Simulation summary

Within r²SCAN+U, La2NiO4 [P42/ncm] is found to have a G of 54 GPa and an E-modulus of 143 GPa.
Ti4C3N [I4/mmm, No. 139] was studied in DFT (r2SCAN), where its G equals 212 GPa and its E-modulus equals 506 GPa.
Within r²SCAN+D4, Sc2ZrC2Bi2 [R-3m, No. 166] is found to have a G of 32 GPa and an E-modulus of 82 GPa.
Ca2CuAsTe [P63/mmc] was studied in r²SCAN+rVV10, where its G equals 40 GPa and its E-modulus equals 98 GPa.
Mo2CCl2 [P-3m1] was studied in r²SCAN+rVV10, where its G equals 29 GPa and its E-modulus equals 75 GPa.
Within DFT (r2SCAN), Sr2Ni3 [R-3m] is found to have a G of 17 GPa and an E-modulus of 45 GPa.
SnSb2Te4 [R-3m, No. 166] was studied in DFT (r2SCAN), where its G equals 17 GPa and its E-modulus equals 41 GPa.
V3Se3I [P3m1] was studied in r²SCAN+D4, where its G equals 22 GPa and its E-modulus equals 55 GPa.
FeNi15Cu4 [P2_1/m, No. 11] was studied in DFT (r2SCAN), where its G equals 88 GPa and its E-modulus equals 230 GPa.
AlIr2O6 [Cmmm] was studied in DFT (r2SCAN), where its G equals 119 GPa and its E-modulus equals 311 GPa.
Ba6Ga2TeO12 [C2/m, No. 12] was studied in r²SCAN+rVV10, where its G equals 42 GPa and its E-modulus equals 110 GPa.
Within DFT (r2SCAN), Zr3CS4 [R-3m, No. 166] is found to have a G of 26 GPa and an E-modulus of 63 GPa.